1. Bi2InS4I (space group C2/m): DFT-PBEsol formation energy -0.5 eV per atom
2. Mn2ZnGa (space group Fm-3m): DFT-PBEsol formation energy 0.0 eV per atom
3. CaLa2Te3 (space group P-3m1): PET-OMAD-S (machine-learned potential) formation energy -1.5 eV per atom
4. Y4SeS2 (space group R-3m): PET-OMat-S (machine-learned potential) formation energy -1.7 eV per atom